Calculated properties

formula	symmetry	theory	formation energy [eV/atom]
BaUSi2O8	No. 63	r2SCAN	-3.23
K2PtTe2	No. 71	HSE06+D3	-0.94
ScMoSi	Pnma	r2SCAN	-0.66
Li4Fe3GaO8	No. 166	r²SCANh	-2.03
Hf4BN2	R-3m	r2SCAN	-1.32
CdCr2S4 thiospinel	-	r2SCAN	-1.01
ScGa7N8	Cm	r2SCAN	-0.77
FeCo4Al5	P4/mmm	r2SCAN	-0.46
Ca2HfO4	Pbam	r2SCAN	-3.55
Mg7Ga	P-6m2	r2SCAN	-0.03
CsBaF3	No. 161	r²SCAN+rVV10	-3.63
Li2PdP2O7	No. 74	HSE06	-2.11
ZrNi15Sn4	No. 123	r2SCAN	-0.18
LiPbCl3	No. 62	r2SCAN	-1.67
In3Te2	R-3m	r2SCAN	-0.34
Li2BaTe2	P-3m1	r2SCAN	-1.55
Ag6Ga5	Cm	r2SCAN	0.05
HgCd4Te5	No. 160	r²SCAN+rVV10	-0.44
ScTi4N5	C2/m	r2SCAN	-1.99
W7Cr	No. 229	r2SCAN	0.08
Na3InF6	P21/c	r²SCAN+rVV10	-2.99
ThWB4	No. 65	r2SCAN	-0.56
V2Si4O11	No. 2	HSE06	-2.79
Sc5ZrCu4	No. 99	r2SCAN	-0.18
SmRu2Si2	I4/mmm	r2SCAN	-0.97
BaLa8CoSi6O26	P3	r2SCAN	-3.41
ZrMn6Sn6	P6/mmm	r2SCAN	-0.14
LiAl2Te3I	No. 28	r²SCAN+rVV10	-0.74
MnPd5	Cmmm	r2SCAN	-0.26
Cd2ZnS3	Imm2	r2SCAN	-0.86
PdSe6I2	No. 2	optB86b-vdW	-0.07
InAl2N3	Cmc21	r2SCAN	-1.11